Simulation summary

According to DD-r2SCAN, the Nb_Hf-V_O complex in monoclinic hafnium oxide (on the O site with 4 Hf neighbours at a mean 2.20 Å, net spin 1 μB at charge 0 and 2 μB at charge -1) has an acceptor ionization energy (0/−) of 4.99 eV and an acceptor level (0/−) below Ec of 1.59 eV.
According to r2SCAN+rVV10, polar orthorhombic (Pca21) Hf0.5Zr0.5O2 with Ba on 3.12% of the cation sites and compensating vacancies on 1.56% of the O sites ((111) film at -1% biaxial strain, one quasi-random Zr16Hf15BaO63 cell, single domain, axis 1 the long one and 3 along the polarization as counted from fluorite) (remark: not checked against measurements) has a piezoelectric coefficient e33 of -1.78 C/m2, a piezoelectric coefficient e31 of -1.39 C/m2, a piezoelectric coefficient e32 of -1.87 C/m2, a piezoelectric coefficient e15 of -0.20 C/m2 and a piezoelectric coefficient e24 of 0.62 C/m2.
At the rev-vdW-DF2 level, the band of the bend of CH bonded to two C and Hf (the 2nd highest in wavenumber of 6 such; one mode per cell) at the reacting site after the step O-H* + O-Hf(C5H5)(NMe2)2* → (O)2Hf(C5H5)(NMe2)* + HNMe2 (earlier: HfCp(NMe2)3 binds at O-H and loses NMe2 as HNMe2) on amorphous SiO2 with a surface OH density of 4.1 nm⁻² (1.5 nm² cell) (remark: such values missed their lab check in r2SCAN+rVV10; one small patch, and a learned potential made the glass; the product may have lower forms) shows a harmonic vibrational frequency of 1245 cm⁻¹.
At the CCSD(T)//PBE0-D3(BJ) level, the gas-phase reaction Ir(Me-amd)(cod) + H2 → IrH(cod) + HMe-amd (Me-amd: N,N'-dimethylacetamidinato, cod: 1,5-cyclooctadiene) (remark: not checked against measurements) shows a reaction enthalpy change, ΔH_rxn (298 K) of 174.4 kJ mol⁻¹.
According to r2SCAN+rVV10//rev-vdW-DF2, the NH adlayer on the Si-terminated (10-11) surface of hexagonal MoSi2 (1.07 nm² cell) (remark: not checked against measurements; the surface itself rearranges; lies above a mixture of thinner and denser layers in rev-vdW-DF2; may be far too high, as forms that rebuild the surface were set aside) has an average formation energy per adsorbate with respect to NH3 and H2 gases, 16.9 adsorbates/nm² of -0.28 eV.
According to r2SCAN+rVV10, the reaction Si(nPr)(OMe)3 → C6H15O3Si* + H* (by C-H scission; Si(nPr)(OMe)3 = trimethoxy(propyl)silane) on bare C54-TiSi2(001) (1.57 nm² cell) (remark: this method missed its lab check on barriers; the slab has a lower form) has a transition-state energy referenced to the reactants at infinite separation of -0.92 eV.
According to HSE06, the Cu_Si defect in diamond cubic silicon (charge +1, spin 1, about C3v symmetry, nucleus: Si with 4 Si at 2.35 to 2.36 Å, 5.94 Å from the atom with the most spin, mean of 6 alike) (remark: the ground state is unsure) has a net unpaired spin inside the atomic Voronoi polyhedron of 0.031 electrons, a l = 0 projected spin population in the atom's PAW sphere of 0.002 electrons, an integrated p spin density inside the atomic PAW sphere of 0.013 electrons and a Nd↑ − Nd↓ in the atom's PAW sphere of 0.001 electrons.
At the RPBE level, orthorhombic B3Nb2 [Cmcm, No. 63] (remark: not checked against measurements) shows a λep of 0.386, a transport e-ph coupling strength in the a direction, λtr,a of 0.398, a λtr (∥ b) of 0.392, a λtr along the c axis of 0.376 and a logarithmically averaged phonon energy ħω_log of 34.6 meV.
At the spin-polarized r2SCAN+rVV10 on geometries relaxed without spin level, tetragonal-phase (P4mm) BaTiO3(001) with RuO2-terminated SrRuO3(001) top and bottom contacts shorted together (17 cation planes thick, ending in BaO, cubic perovskite SrRuO3 strained to fit the film, abrupt single-domain model, with Sr in place of all the outermost cations at its top interface, polarized toward the top interface) (remark: the same calculation in HSE06 missed its lab check; sensitive to spin) shows an electron barrier Φe at the interface with negative bound polarization charge of 0.95 eV, a Φn (P pointing toward the interface) of 0.22 eV, a Φp (P pointing away from the interface) of 1.26 eV and a p-type Schottky barrier with polarisation pointing towards the interface of 1.98 eV.
At the r2SCAN+rVV10 on rescaled r2SCAN geometries level, N trapped at a vacancy of Al in TiAl [P4/mmm] (N next to 1 Al and 4 Ti, including the vacancy's formation, N taken from N2 gas, removed Al referred to the pure element) (remark: not checked against measurements; run without spin, though r2SCAN would give the crystal moments) shows a solution energy without ZPE correction of -0.09 eV and a solution energy including r2SCAN zero-point energy of -0.07 eV.
According to HSE06-D3(BJ)//r2SCAN+rVV10, the reaction Si2H6(g) → SiH3* + SiH3* (dissociative adsorption) at the two atoms of one dimer (bare Si and bare Si) on H-terminated Si0.5Ge0.5(001)-(2×1) apart from the reaction site, pseudomorphically strained to Si (−2.0%) (2.36 nm² cell) (remark: not checked against measurements; one random arrangement of the alloy) has an adsorption energy of the reactant before it reacts (negative values mean binding) of -0.64 eV and an energy change on going from the separated reactants to the product of -2.84 eV.
According to PBEsol, the solute element Ru at the (100)-oriented free surface of cubic Cu (copper) [Fm-3m, No. 225] (unreconstructed, with the step along [011], on the vicinal (9 -1 1) surface with terraces 11.4 Å wide, one Ru per 7.6 Å of step, with Ru in place of a top-layer Cu atom at the step's foot) has a z − z(unrelaxed step edge) of -1.71 Å, an in-plane offset Δx from the unrelaxed step edge in the step-down direction of 1.30 Å and a minimum Ru-Cu distance of 2.50 Å.
At the HSE06 on r2SCAN geometries level, an O atom (bonded to 2 In, 1 Ga and 1 Zn; 3.65 Å from the defect) at an O vacancy holding one H (charge -1; as H on metal; the missing O was bonded to 3 In and 1 Ga; nearest metals In at 2.2 Å, In at 2.2 Å, Ga at 2.6 Å, In at 2.9 Å and In at 3.0 Å) in amorphous mixed oxide of indium, gallium and zinc in the atomic proportions 4:1:1 (remark: such values missed their lab check; a learned potential made the glass; metals trap two of the electrons, and in HSE06 such forms are almost never as stable as charge +1; includes a lasting rearrangement of the glass) shows a ¹⁷O quadrupolar coupling constant C_Q of 1.89 MHz.
According to r2SCAN+rVV10, a 5-layer stack of BN in Ab Bc Cb Ac Ca stacking (sites lettered from the bottom, anions in capitals) (remark: not checked against measurements) has an average electrostatic potential at the atoms of layer 2 relative to those of layer 1 (layers numbered from the bottom) of 142.2 mV, a 2D electron density gained by layer 2 from layer 1 beneath it of -3.29 ×10¹² cm⁻², an average electrostatic potential at the atoms of layer 3 relative to those of layer 2 (layers numbered from the bottom) of 1.8 mV, a 2D electron density gained by layer 3 from layer 2 beneath it of -0.01 ×10¹² cm⁻², an average electrostatic potential at the atoms of layer 4 relative to those of layer 3 (layers numbered from the bottom) of -122.3 mV and a 2D electron density gained by layer 4 from layer 3 beneath it of 3.25 ×10¹² cm⁻².
At the CCSD(T)//ωB97X-D3(BJ) level, MoF3Cl⁻ formation by electron attachment to gas-phase MoF3Cl2 with loss of a neutral chlorine atom (remark: not checked against measurements; some of this molecule's thresholds have a large triples correction) shows a thermodynamic threshold (T = 0 K) of -0.13 eV.
According to r2SCAN on HSE06 geometries, the Li_Zn-H_i complex in monoclinic InGaZnO4 (IGZO) [P2/m, No. 10] (Ga and Zn ordered in rows, charge +1, spin 1/2, about C1 symmetry, nucleus: Li with 1 H at 1.82 Å and 5 O at 1.85 to 2.21 Å, part of the defect, 2.01 Å from the atom with the most spin) has a contact hyperfine coupling to the lithium-7 nucleus of -2.68 MHz, an anisotropic ⁷Li hyperfine constant b (A∥ = a + 2b) of 1.73 MHz, a ⁷Li quadrupolar coupling constant CQ of -0.19 MHz and a net unpaired spin inside the atomic Voronoi polyhedron of -0.005 electrons.
According to HSE06//r2SCAN+rVV10, the reaction H(g) → H(surface) on monolayer MoS2 with 8.6 H per nm² adsorbed (1.40 nm² cell) (remark: not checked against measurements; a rebuilt layer, which a real surface needn't reach) has a mean energy of reaction for building up this coverage from zero of -1.34 eV.
At the HSE06 level, wurtzite-type ZnO containing 8.33 at.% substitutional selenium on an anion basis (stress-free, Zn48O44Se4 cell) (remark: not checked against measurements) shows a c-axis longitudinal acoustic velocity with piezoelectric stiffening of 6.28 km s⁻¹.
At the PBEsol + Landauer transport level, Sn solute at the bcc Mo Σ13 (510)[001] STGB (substituting for Mo, 3.95 solute atoms per nm²) (remark: the same calculation in r2SCAN missed its lab check on pure metals' clean boundaries; may not be converged) shows an excess specific resistance relative to the clean boundary of 0.374 fΩ m², a RA product of 0.934 fΩ m², a R̄ of 54.3 % and a Landauer conductance per unit cross-sectional area of 0.5816 ×10¹⁵ S/m².
According to PBEsol on r2SCAN geometries, the W vacancy at the top of the slip by 1/2[1-11] on (110) in W [Im-3m] (remark: not checked against measurements; the reference site may not be converged) has a ΔE_seg (site adjacent to the fault plane, nearest position, negative = segregation favored) of -0.756 eV.
According to HSE06 on r2SCAN geometries, an O atom (bonded to 1 In and 3 Ga; 3.27 Å from the defect) at an O vacancy (charge +2; the missing O was bonded to 1 In and 2 Ga; nearest metals In at 1.8 Å, Ga at 1.9 Å, Ga at 2.2 Å, Ga at 3.5 Å and Zn at 3.7 Å) in amorphous mixed oxide of indium, gallium and zinc in the atomic proportions 1:2:1 (remark: such values missed their lab check; a learned potential made the glass; includes a lasting rearrangement of the glass; the sign means little, as η is near 1) has a ¹⁷O quadrupolar coupling constant C_Q of 2.75 MHz.
At the RPBE//rev-vdW-DF2 level, Al(C2H5)2Br(a) → Al(C2H5)Br(a) + C2H5(a) at the Al-terminated Al3Ta(110) surface (remark: no saddle was found on the path) shows a proposed-path barrier height above the adsorbed initial state of 0.04 eV and an Ea,app along the proposed path (gas-phase reactant as reference) of -0.51 eV.
According to PBEsol on r2SCAN+rVV10 geometries, a (111) SrTiO3/CaHfO3 perovskite SL (3 and 1 cation planes in turn, stress-free, space group R3, pseudocubic axes a ≤ b ≤ c) (remark: this method missed its lab check) has an electronic dielectric constant along a of 5.60, an ion-clamped dielectric constant along b of 5.60 and an ε∞ along c of 5.61.
At the r²SCAN level, a Ga atom (with a share of the trapped electrons; neighbours O at 1.84, 1.92 and 2.02 Å; nearest metal In at 2.64 Å; 3.41 Å from the defect) at interstitial H (charge -1; as a hydroxyl; nearest metals Ga at 2.7 Å, In at 2.7 Å, In at 2.8 Å, In at 2.9 Å and In at 3.1 Å) in amorphous mixed oxide of indium, gallium and zinc in the atomic proportions 2:2:1 (remark: not checked against measurements; a learned potential made the glass; metals trap two of the electrons, and in HSE06 such forms are almost never as stable as charge +1; without the cell's charged background, about 0.2 eV higher per unit of positive charge; with the core hole its sign may differ) shows a Ga 1s BE shift (initial state only) vs. mean Ga BE of the defect-free film of -0.05 eV and an initial-state Ga 1s core-level binding energy shift relative to the same atom in the defect-free structure of 0.17 eV.
According to ωB97M-V//ωB97X-D3(BJ), gaseous NbO2Br (name: bromodioxoniobium) has a cation relaxation energy (E_relaxed − E_neutral geometry) of -0.41 eV and an E(anion, optimized) − E(anion, neutral geometry) of -0.18 eV.
According to B2GP-PLYP-D3(BJ)//ωB97X-D3(BJ), the gas-phase ion-pair formation e⁻ + InMe3(NHMe2) → InMe3⁻ + HNMe2⁺ + e⁻ (remark: not checked against measurements) has a thermodynamic threshold (T = 0 K) of 8.81 eV.
At the DD-RSH-CAM level, Zn on Si's site in beta-Si3N4 [P63/m] (remark: this charge state isn't settled) shows a nearest-neighbour Zn–N distance, charge state +2 of 1.89 Å, a Δr(Zn) from the lattice site, q = +2 of 0.06 Å, a nearest-neighbour Zn–N distance, charge state +1 of 1.88 Å, a Δr(Zn) from the lattice site, q = +1 of 0.08 Å, a nearest-neighbour Zn–N distance, charge state 0 of 1.89 Å and a Δr(Zn) from the lattice site, q = 0 of 0.11 Å.
At the HSE06 level, orthorhombic InLa2Ni2 [Pbam, No. 55] (r2SCAN structure, axes c < a < b) shows a mean Fermi velocity vF of 4.35 ×10⁵ m/s.
According to PBE0-D3(BJ)//ωB97X-D3(BJ), SO2⁻ formation by electron attachment to gas-phase HSO2 with loss of a neutral hydrogen atom (remark: not checked against measurements) has a thermodynamic threshold (T = 0 K) of -0.36 eV.
At the rev-vdW-DF2 level, the decomposition of chemisorbed or physisorbed CH3N to surface-bound CH2N and H on Ni/Si-terminated NiSi(111) (remark: this method missed its lab check) shows an energy barrier for the surface reaction from the adsorbed initial state of 1.01 eV.
According to r2SCAN+rVV10, a free-standing Hf0.5Zr0.5O2 slab (parent phase: polar orthorhombic Pca21, orientation: (111), cation layers: 8) (polar axis c, Hf and Zr in alternate planes, bare) (remark: not checked against measurements) has an average bond length d_avg of O coordinated to 2 metal atoms at the surface with negative polarization charge of 1.99 Å, an average Bader charge of O bonded to 2 cations at the negative polar face of -1.25 e, an average bond length d_avg of O coordinated to 3 metal atoms at the surface with negative polarization charge of 2.14 Å, an average Bader charge of O bonded to 3 cations at the negative polar face of -1.34 e, an average bond length d_avg of O coordinated to 4 metal atoms at the surface with negative polarization charge of 2.20 Å and an average Bader charge of O bonded to 4 cations at the negative polar face of -1.33 e.
According to RPBE//r2SCAN+rVV10, the etch step Cl2(g) → Cl (near the surface, with no covalent bond to it) + Cl (on its neighbour Ge), with the surface's Ge-Ge parted (the first reaction of Cl2 near the Ge-Ge back bond of (*Ge)3GeCl) on Ge(111) whose top-layer Ge atoms each carry one Cl (1.25 nm² cell) (remark: not checked against measurements; its electronic state is in doubt) has an energy change from the separated reactants to the product of 1.81 eV.